{"formula": "CuPt-ordered InGaSb2", "xc": "PET-OMat-S (machine-learned potential)", "bulk modulus B_0 [GPa]": 39}
{"formula": "cubic CrSe2 (chromium diselenide)", "sg": "Pa-3", "xc": "LDA (VWN)", "remark": "doubtful: it includes the strain energy of another functional's geometry", "total energy relative to the octahedrally coordinated 1T polytype [meV atom⁻¹]": 39.47}
{"formula": "monoclinic AlB7N8", "sg": "Cm", "case": "at 1 GPa", "xc": "r2SCAN+D3(BJ)", "cell volume per atom [Å³ per atom]": 9}
{"formula": "calcite-type magnesium carbonate", "xc": "PBE0@PBE", "calculated lowest direct band-gap energy E_dir [eV]": 8.423}
{"formula": "tetragonal Pb2ZrTiO6 (PZT 50/50)", "sg": "P4mm", "case": "+2.4% biaxial strain in the (001) plane", "xc": "CHGNet 0.3.0 (machine-learned potential)", "E_strained − E_unstrained [meV atom⁻¹]": 4.608, "average in-plane normal stress (+ tensile, − compressive) [GPa]": 1.513}
{"formula": "tetragonal Ca2SnPCl3", "sg": "P4/mmm", "xc": "PET-OMat-S (machine-learned potential)", "bulk modulus B_0 [GPa]": 41}
{"formula": "monoclinic Pd3Cd3Sb2 (palladium cadmium antimonide)", "sg": "Pm", "case": "+1% biaxial strain in the (010) plane", "xc": "DFT (LDA)", "D(E_F) [states/eV per atom]": 0.394, "E_strained − E_unstrained [meV atom⁻¹]": 1.366, "average in-plane normal stress (+ tensile, − compressive) [GPa]": 1.022}
{"formula": "tetragonal Mg2PdAg intermetallic", "sg": "P4/mmm", "case": "+1.2% biaxial strain in the (110) plane", "xc": "DFT-PBE", "strain along the (110) plane normal [%]": -0.984}